Crystal, Symmetry, Case, Method, Remark, Result
tin at the (11-23)[1-100] symmetric tilt grain boundary in hcp ruthenium, -, "solute at the Ru site with the most free volume, 1 atom per 0.83 nm²", r²SCAN, this method missed its lab check, segregation energy from a substitutional site in bulk Ru (negative if bound) -1.34 eV
ZnInGaO4, R3m, "substitutional calcium impurity at the indium site, ordered model, q = -1, n_def = 1×10²⁰ cm⁻³, T = 300 K, BTE-RTA without phonon-carrier scattering", HSE06 (partly with r2SCAN force constants) + T-matrix and Boltzmann transport, "the same calculation in r2SCAN missed its lab check on dopants that give free carriers; the defect's scattering is probably a little low; the real, disordered material conducts heat much less well", phonon mean free path (below which 50% of the heat is carried) 150 nm
α-quartz GeO2, P3121, "F on O's site, net spin 0 μB at charge +1 and 1 μB at charge 0", HSE, "one charge is never the lowest (negative U); one vibration describes it poorly; from an extrapolated curve; such barriers missed their lab check, and real ones can be far lower", classical capture barrier from the configuration-coordinate curves (electron capture at charge +1) 0.21 eV; Marcus capture barrier (electron capture at charge +1) 0.20 eV; Marcus capture barrier (hole capture at charge 0) 0.74 eV
alpha-Al2O3, R-3c, "substitutional rhenium impurity at the aluminum site, spin magnetic moments of 2 and 1 μB in charge states 0 and -1, respectively", DD-r2SCAN, such values missed their lab check, "relaxation energy (charge 0, from the geometry of charge -1) 1.25 eV; Huang Rhys factor (charge 0, from the geometry of charge -1) 17; effective phonon energy (charge 0, along the 0/-1 configuration coordinate) 63 meV; relaxation energy (charge -1, from the geometry of charge 0) 1.13 eV; Huang Rhys factor (charge -1, from the geometry of charge 0) 16; effective phonon energy (charge -1, along the 0/-1 configuration coordinate) 60 meV"
amorphous In-Zn oxide (In:Zn = 1:5), -, "O atom (bonded to 4 Zn; 3.49 Å from the defect) at two interstitial H from a split H2 (charge 0; as one H on metal and a hydroxyl; the metals nearest to either H are Zn at 1.6 Å, Zn at 2.4 Å, Zn at 2.5 Å, In at 2.6 Å and In at 2.7 Å)", HSE06 on r2SCAN geometries, such values missed their lab check; a learned potential made the glass; includes a lasting rearrangement of the glass, quadrupole coupling C_Q of ¹⁷O 1.56 MHz
H2O adsorbed on the Mo(110) surface precovered with 8.9 × 10^14 Cl atoms/cm², -, cell cross-section 1.12 nm^2, optB88-vdW//rev-vdW-DF2, the same calculation in rev-vdW-DF2 missed its lab check on clean surfaces, adsorption energy (negative if bound) -0.19 eV
cubic SrTiO3, -, "interstitial potassium atom, growth conditions chosen to minimise the dopant's formation energy, K chemical potential 0 eV referenced to the element", r2SCAN with HSE06 band edges, a lower state may be missing; not checked against measurements, formation energy with Fermi level at valence band top (charge +1) 2.67 eV; formation energy with Fermi level in mid gap 4.33 eV
GaAs(110) (clean surface), -, "Cl atom (bonded to Zr; one of 2 alike) of intact adsorbed ZrCl4, adsorbed at a surface density of 0.74 × 10¹⁴ per cm²", r2SCAN ΔSCF on r2SCAN+rVV10 geometries, "its lab check passed, but had no case like this", "core-level Cl 2p3/2 binding energy (from the vacuum level of the adsorbate-free surface, calibrated to one measured line) 203.71 eV"
decomposition of TaI2* to TaI* + I* over aluminum-terminated Al3Ta(110) with preadsorbed carbon (9.3 atoms/nm²), -, cell cross-section 1.4 nm^2, rev-vdW-DF2, "the layer has a lower arrangement that the search missed; the surface itself rearranges; counts from the reactant's rearranged layer; the top may be too high, as its layer is in a higher form than the reactant's; the search may have missed a lower arrangement of the layer; may include a further rebuilding of the surface", Ta-I distance in the transition state (breaking bond) 5.80 Å; magnitude of the transition state's imaginary frequency (rigid slab) 9 cm-1; zero-point correction to the forward barrier 0.00 eV
RuSi, Pm-3m, "dissolved Hf, rich limits set by the pure elements or spontaneous vacancies, ignoring other compounds", PBEsol on r2SCAN geometries, the same calculation in r2SCAN missed its lab check; may not be converged with the cell's size; this route is in doubt, "equilibrium activation energy of diffusion by Ru vacancies, from its most stable site (Ru-rich) 7.38 eV; equilibrium activation energy of diffusion by Ru vacancies, from its most stable site (Si-rich) 4.62 eV"
AlN, -, "substitutional rhenium impurity at the aluminum site, total magnetic moment 1 μB for q = -1 and 0 μB for q = -2, metastable configuration at q = -1", HISS, a lower electronic state was found, mass-weighted displacement ΔQ between the charge states (-1/-2) 3.15 amu^½ Å; largest displacement of an atom between the charge states (-1/-2) 0.21 Å
"amorphous multicomponent oxide with In, Ga and Zn cations in a mole ratio of 1:3:6", -, "O atom (bonded to 2 Ga and 1 Zn; 3.23 Å from the defect) at an O vacancy (charge 0; the missing O was bonded to 1 Ga and 3 Zn; nearest metals Zn at 1.5 Å, Ga at 2.2 Å, Zn at 2.4 Å, Zn at 2.6 Å and Ga at 3.1 Å)", LAK on r2SCAN geometries, such values missed their lab check; a learned potential made the glass; it may ionize in a larger cell, quadrupole coupling C_Q of ¹⁷O 4.06 MHz
amorphous In-Ga-O with In:Ga = 1:5, -, "O atom (bonded to 3 Ga; to 1 In and 2 Ga without the defect; 3.76 Å from the defect) at an O vacancy with two H 4.0 and 5.8 Å away (charge +2; as one H on metal and a hydroxyl; the missing O was bonded to 3 Ga; the metals nearest to the vacant site are Ga at 2.1 Å, Ga at 2.2 Å, Ga at 2.6 Å, Ga at 2.8 Å and Ga at 3.0 Å)", r²SCAN, "not checked against measurements; a learned potential made the glass; includes a lasting rearrangement of the glass; without the cell's charged background, about 0.2 eV higher per unit of positive charge; with the core hole its sign may differ", initial-state O 1s binding-energy shift (relative to its element's mean in the defect-free film) 0.84 eV; initial-state O 1s binding-energy shift (relative to the same atom without the defect) 0.94 eV
"uncovered, distorted (100) face of TaN in its cubic phase", -, "surface Ta atom (bonded to 5 N, and to O of the adsorbate; 0.3 Å below the adsorbate-free surface's top heavy atom) beside reacted MoOCl4 (split into Cl4Mo (on N and Ta) and O (on Ta)), adsorbed at a surface density of 0.65 × 10¹⁴ per cm²", RPBE ΔSCF on r2SCAN+rVV10 geometries, "its lab check passed, but had no case like this; the thin slab distorts; the surface is metastable, as it has a lower form; the slab is probably too thin, so it may be 0.4 eV off; its calibration, in a metal, may not carry over; other products may be lower", "core-level Ta 4f7/2 binding energy (from the Fermi level, calibrated to one measured line) 24.59 eV"
ordered Hf0.5Zr0.5O2, Pc, "substitutional manganese impurity at the hafnium site, polar orthorhombic, layer-by-layer Hf/Zr ordering on (001), defect charge 0, total spin 3/2, defect point group ≈ C1", HSE, -, net spin on all the Hf atoms 0.01 electrons; net spin on all the Mn atoms 3.08 electrons; net spin on all the O atoms -0.11 electrons; net spin on all the Zr atoms 0.02 electrons
reaction H2O* + O* → 2 OH* on Si-terminated NbSi2(10-12) precovered with 13.7 O per nm², -, cell cross-section 1.53 nm^2, rev-vdW-DF2, "not checked against measurements; the surface itself rearranges; the layer rearranges into a lower form than its reference; the layer rearranges into a higher form than its reference, and a lower one may exist; the layer has a lower arrangement that the search missed; may include a further rebuilding of the surface", reaction energy (each species adsorbed separately) -2.77 eV
InP, P6_3mc, "wurtzite-type, sheared along [1-100] on (0001) with the remaining stresses relaxed to zero", r²SCAN, on a k-mesh that may miss the band edges, calculated band gap (at 0% shear strain) 1.09 eV; calculated band gap (at 1.4% shear strain) 1.07 eV; calculated band gap (at 3.5% shear strain) 1.02 eV; calculated band gap (at 7% shear strain) 0.91 eV; calculated band gap (at 10.5% shear strain) 0.79 eV; calculated band gap (at 14% shear strain) 0.69 eV
"dimer-reconstructed Si0.5Ge0.5(100) bearing OH on Si and H on Ge in all dimers, in an alternating left-right pattern along the row", -, "F atom (in F6Mo; bonded to Mo; accepting an H bond from O; one of 5 alike) of reacted MoF6 (split into F5Mo (on Ge) and F (on Si)), adsorbed at a surface density of 0.82 × 10¹⁴ per cm²", r2SCAN on r2SCAN+rVV10 geometries, one random arrangement of the alloy; other products may be lower, Bader charge of F (ground state) -0.63 e; range of the initial-state F 1s shifts over the like atoms (highest less lowest) 0.64 eV
"zinc and zirconium co-doped AlN, hexagonal BN-like polymorph with planarity enforced, 8.33% and 8.33% of cation sites respectively", -, "in-plane lattice fixed to that of wurtzite (0001) at +1% biaxial strain, one Al40Zn4Zr4N48 special quasirandom structure", r2SCAN+rVV10, not checked against measurements, lattice constant a 3.196 Å; lattice constant c 4.486 Å
Ti2CN, I4_1/amd, "substitutional manganese impurity at the titanium site, chemically ordered alloy", PBEsol on r2SCAN geometries, -, magnetic moment of Mn 1.74 μB
monolayer Al2SeTe2 in the α-In2Se3 structure with atomic sequence Te–Al–Se–Al–Te from bottom to top, -, "geometry optimized from a polar guess, CN 4 metal at the bottom and CN 6 metal at the top", r2SCAN+rVV10, not checked against measurements, valence band maximum relative to the vacuum above (at Γ) -5.898 eV; conduction band minimum relative to the vacuum above (at 0.96 of the way from Γ to M) -4.468 eV
N impurity replacing O at the 180° DW on (010) in the polar o-phase (Pca2_1) of HfO2, -, "with the tetragonal pattern kept and the polar layers in register, at +1% biaxial strain across the polar axis, charge -1, defect at (0.25, 0.75, 0.25) of the non-polar parent's cell, 3-fold O site, one defect per 53 Å² of wall, wall moving with oxygen staying in its cation tetrahedron", HSE06 on r2SCAN+rVV10 geometries, "not checked against measurements; uncorrected for its images' field, which can attract the wall", barrier for the wall to step through the defect (easier direction) 0.059 eV; barrier for the wall to step through the defect (harder direction) 0.069 eV; highest overall climb for the wall to pass the defect (easier direction) 0.450 eV; highest overall climb for the wall to pass the defect (harder direction) 0.450 eV
Mo3Al, Pm-3n, "Cr3Si-type structure, in tension along [100], other stresses relaxed", r²SCAN, past the first instability in r2SCAN, volume change (at 35% tensile strain) 22.1 %
galena (PbS), Fm-3m, "substitutional gadolinium impurity at the lead site, at the chemical-potential limit giving the lowest formation energy, Δμ(Gd) = -4.04 eV, Δμ(Pb) = 0 eV (elemental references)", r2SCAN+rVV10 with HSE06 band edges, the guest's 4f shell is frozen; not checked against measurements, formation energy with Fermi level at valence band top (charge +1) -0.59 eV; formation energy with Fermi level in mid gap -0.18 eV